Computed values

C3 Ge1 Si4 (P-43m, cubic) (-1% axial strain in the [111] direction) was studied in DFT-PBE (remark: doubtful), where its density of states within about 0.2 eV of the Fermi energy equals 0.109 states/eV per atom.
Within PW91, S1 Se1 Zn2 (R3m, rhombohedral) (+1.2% axial strain in the [0001] direction) is found to have a volume per atom of 22 Å^3/atom.